Ta3WSe8 (Cm), neutral missing selenium atom (VSe) (site 4 of 8), 36-atom cell, from the pure elements
functional: r2SCAN+D3(BJ)
formation energy E_f: 2.55 eV

Ga2AlP3 (Cm), neutral P vacancy (site 3 of 6), 36-atom cell, from the pure elements
functional: SevenNet-l3i5 (machine-learned potential)
formation energy E_f: 2.75 eV

InAl4As2Sb3 (Cm), neutral missing aluminum atom (VAl) (site 4 of 4), 30-atom cell, from the pure elements
functional: PBEsol+D3(BJ)
remark: doubtful: it includes the strain energy of another functional's geometry
formation energy E_f: 2.84 eV

Sc6BSe5 (C2/m), neutral selenium interstitial (Se_i), 36-atom cell, from the pure elements
functional: DFT-HSE06
remark: doubtful: it includes the strain energy of another functional's geometry
formation energy E_f: 2.13 eV

In2Bi2Se5 (P-3m1), neutral missing selenium atom (VSe) (next to 3 Bi), 36-atom cell, from the pure elements
functional: SevenNet-0+D3(BJ) (machine-learned potential)
formation energy E_f: 1.57 eV

IrCu7 (Fm-3m), neutral carbon in an interstitial position (C_i), 32-atom cell, Cu-rich
functional: PET-MAD-S 1.6 (machine-learned potential)
formation energy E_f: 1.52 eV

Ga6NAs4Sb (Cm), neutral H interstitial, 36-atom cell, from the pure elements
functional: r2SCAN+D3(BJ)
formation energy E_f: -0.44 eV

WMoS3Se (Imm2), neutral missing sulfur atom (VS) (site 3 of 3), 24-atom cell, from the pure elements
functional: rVV10
formation energy E_f: 3.19 eV

Ca2HfPt7P3 (I-4m2), neutral missing platinum atom (VPt) (site 1 of 4), 26-atom cell, from the pure elements
functional: DFT-PBEsol
formation energy E_f: 2.20 eV

Ca2PdCu4Ge3 (P-4m2), neutral missing calcium atom (VCa), 30-atom cell, from the pure elements
functional: DFT-PBEsol
remark: doubtful
formation energy E_f: 3.59 eV

In3Ga2Al3P8 (Pm), neutral oxygen in an interstitial position (O_i), 32-atom cell, from the pure elements
functional: DFT-HSE06
remark: doubtful: it includes the strain energy of another functional's geometry
formation energy E_f: -1.93 eV

La2Rh4Ge3Si (P-4m2), neutral Ge-on-Si antisite, 40-atom cell, from the pure elements
functional: r2SCAN+SOC
remark: doubtful: it includes the strain energy of another functional's geometry
formation energy E_f: 0.24 eV

CsNa2P (Pmmn), neutral H interstitial, 32-atom cell, from the pure elements
functional: LAK
remark: doubtful: it includes the strain energy of another functional's geometry
formation energy E_f: 0.43 eV

ZnIn2GeO6 (C2/m), neutral germanium-on-indium antisite (GeIn), 40-atom cell, from the pure elements
functional: OFR2
remark: doubtful: it includes the strain energy of another functional's geometry
formation energy E_f: 1.56 eV

Ga7P6As (Cm), neutral missing phosphorus atom (VP) (site 6 of 6), 28-atom cell, from the pure elements
functional: DFT (LDA)
remark: doubtful: it includes the strain energy of another functional's geometry
formation energy E_f: 3.53 eV

InGa2Al3Sb6 (Cm), neutral indium-on-gallium antisite (InGa) (site 2 of 2), 36-atom cell, from the pure elements
functional: DFT-HSE06
remark: doubtful: it includes the strain energy of another functional's geometry
formation energy E_f: 0.13 eV

PtCuAl2 (Fm-3m), neutral platinum-on-aluminum antisite (PtAl), 32-atom cell, from the pure elements
functional: DFT (LDA)
remark: doubtful: it includes the strain energy of another functional's geometry
formation energy E_f: 0.01 eV

CsRbHOCl (Cm), neutral Cl vacancy, 30-atom cell, from the pure elements
functional: DFT-r2SCAN
formation energy E_f: 4.76 eV

In2Ga2Se3Te (Cm), neutral Te vacancy, 48-atom cell, from the pure elements
functional: MACE-MPA-0+D3(BJ) (machine-learned potential)
formation energy E_f: 1.94 eV

Ta2NbIr (P42/mmc), neutral missing niobium atom (VNb), 32-atom cell, from the pure elements
functional: DFT-HSE06
remark: doubtful: it includes the strain energy of another functional's geometry
formation energy E_f: 3.98 eV

V3Mn2Al2 (R-3m), neutral missing aluminum atom (Va_Al), 28-atom cell, from the pure elements
functional: PET-OMat-S (machine-learned potential)
formation energy E_f: 3.50 eV

Si5Ge2Sn3 (Imm2), neutral Ge vacancy (next to 4 Sn), 30-atom cell, from the pure elements
functional: DFT-HSE06
remark: doubtful: it includes the strain energy of another functional's geometry
formation energy E_f: 1.67 eV

Cd2Hg2SSe3 (P3m1), neutral missing selenium atom (VSe) (site 2 of 3), 32-atom cell, from the pure elements
functional: r2SCAN+SOC
remark: doubtful: it includes the strain energy of another functional's geometry
formation energy E_f: 1.97 eV

TiBr2I (Amm2), neutral oxygen in an interstitial position (O_i), 32-atom cell, from the pure elements
functional: rVV10
formation energy E_f: -2.49 eV